Computed values

We ran PBEsol on a two-dimensional crystal of Cl18PbSi2Zn3 and found that its directionally averaged hole effective mass (harmonic mean) is 2.343 m_e.

When a neutral vacant Pt site in Al3Pt2 (space group P-3m1, no. 164) (cell size N_atoms = 45) is calculated with r²SCAN, the average nearest-neighbor outward relaxation at the defect site is -0.013 Å and the maximum atomic displacement in the host lattice is 0.100 Å.

We ran PBE+D3(BJ) on the (11-20) surface of CdP2Sn (space group R3m, no. 160) (8.5 Å thick film) and found that its VBM depth below vacuum is 5.07 eV.

We ran PBE+D3(BJ) on Ba2BiO6Sb (space group P4/mmm, no. 123) (remark: doubtful) and found that its density of states within about 0.4 eV of the Fermi energy is 0.140 states/eV per atom.

When ordered Ga1.5Al0.5NP (space group Cm, no. 8) is calculated with PBE, the electron effective mass m* is 0.14 m_e.

We ran MACE-MPA-0+D3(BJ) (machine-learned potential) on the (110) surface of LaSO (space group Cmce) (8.0 Å film) and found that its γ_surf is 1.21 J/m2.

When Pt3Se4Te2 (space group P3m1) is calculated with r²SCAN, the density of states within about 0.2 eV of the Fermi energy is 0.294 states/eV per atom.

We ran PBE on the (010) surface of ordered Zr0.5Ti0.5O2 (space group P21212, no. 18) (7.7 Å thick film) and found that its electron affinity is 3.81 eV.

When the (11-20) surface of CNbTa (space group P3m1, no. 156) (6.3 Å thick film) is calculated with PBE, the E_vac − EF is 3.49 eV.

When HgMgTe3Zn (space group P3m1, no. 156) is calculated with PBE, the directionally averaged hole effective mass (harmonic mean) is 0.164 m_e.

We ran PBEsol on the (110) surface of ordered Sc0.5Al0.5N (space group P4/mmm, no. 123) (4.3 Å thick film) and found that its average nearest-neighbor distance is 2.039 Å, its distance between the top and bottom atomic planes of the slab is 2.258 Å and its closest atom–atom distance is 1.931 Å.

When MgO5Zr2 (space group Cmcm, no. 63) is calculated with SevenNet-0+D3(BJ) (machine-learned potential), the bulk elastic modulus is 141 GPa.

We ran PBEsol on the (100) surface of Cl2ILi3 (space group I4/mmm, no. 139) (7.8 Å thick film) and found that its electron affinity is 1.92 eV.

When a substitutional Sn impurity at the Ga site in ordered In0.75Ga0.25Se (space group P3m1, no. 156) (substituted fraction x = 1/4) is calculated with optB88-vdW (remark: doubtful: the moment doesn't fit the electron count, so bands are partly filled on this k-mesh), the theoretical ε(lowest unoccupied) − ε(highest occupied) is 0.000 eV.

We ran PBE on a neutral C vacancy (site 2 of 3) in Ta3Nb2C5 (space group C2/m) (30-atom cell, from the pure elements) (remark: doubtful: it includes the strain energy of another functional's geometry) and found that its defect formation enthalpy ΔHf is 0.47 eV.

When a substitutional Mg impurity at the Zn site (next to 5 Pt and 1 Zn) in Ge2Pt3Zn3 (space group Pm, no. 6) (doped with 8.33% magnesium) is calculated with PBEsol, the unit-cell edge length a is 5.434 Å, the length of lattice vector b is 4.023 Å, the c is 5.718 Å, the mean dopant-site bond length (CN = 6) is 2.693 Å and the relative change in volume per atom is 0.153 %.

We ran MS2 on Pb4S2SeSnTe2 (space group Imm2, no. 44) (remark: doubtful: it includes the strain energy of another functional's geometry) and found that its ΔHf is -0.39 eV per atom.

We ran LDA on the (010) surface of Pt2GeSi (space group P21/m) (3.7 Å film) (remark: doubtful: it includes the strain energy of another functional's geometry) and found that its γ_surf is 1.24 J/m2.

When Ti2Mo2CN (space group I-4m2) is calculated with PBE, the unit-cell edge length a is 4.237 Å and the c is 8.528 Å.

We ran r²SCAN on the (110) surface of Ga2LiRu (space group Fm-3m, no. 225) (4.3 Å thick film) and found that its E_vac − EF is 3.88 eV.

We ran HSE06 on the (010) surface of La3LuO6 (space group Cm, no. 8) (5.8 Å thick film) (remark: doubtful: the cell's symmetry or starting geometry may have kept it from a lower structure) and found that its theoretical Eg (direct) is 3.570 eV.

When a substitutional As impurity at the S site in ordered In0.75Ga0.25Se0.75S0.25 (space group P3m1, no. 156) (at a (0001) biaxial strain of -3% (ordered structure's axes), site fraction 1/4) is calculated with LDA (remark: doubtful: it includes the strain energy of another functional's geometry), the energy of substitution is 1.88 eV.

We ran Stillinger-Weber (force field) on ordered Cd0.6Hg0.2Zn0.2Te (space group Cm, no. 8) and found that its atomic volume is 32.7 Å3/atom.

We ran r²SCAN+rVV10 on a neutral vacant Te site (3-fold site) in tellurantimony (Sb2Te3) (+3% biaxial strain in the (0001) plane, 35-atom supercell) and found that its theoretical ε(lowest unoccupied) − ε(highest occupied) is 0.112 eV.